Simulation summary

We ran r2SCAN+D3(BJ) on TiSn2Se6 in C2/m and found that its crystallographic density D_x is 5.575 g/cc, its average nearest-neighbor distance ⟨d_NN⟩ is 2.634 Å, its cell parameter a is 13.86 Å, its unit cell dimension b is 3.737 Å, its cell length c is 9.069 Å and its conventional unit cell angle β is 105.6 °.